Computed values

Formula  Case  Method  Remark  ⁶⁹Ga quadrupole coupling constant [MHz]  Spin density integrated over the atom's Voronoi cell [electrons]
wurtzite gallium(III) nitride  Be_Ga-V_Ga complex, charge -2, spin 1, about C1 symmetry, nucleus: Ga with 4 N at 1.92 to 1.96 Å, 5.23 Å from the atom with the most spin  r²SCAN on HSE06 geometries  -  12.3  -0.007
β-gallia  Sn_Ga-V_Ga complex, charge -1, spin 1/2, on the Ga site with 4 O at a mean 1.84 Å and the Ga site with 4 O at a mean 1.84 Å, about Cs symmetry, nucleus: Ga with 6 O at 1.93 to 2.11 Å, 1.99 Å from the atom with the most spin, mean of 2 alike  r²SCAN on HSE06 geometries  this charge is never the stable one  10.1  -0.008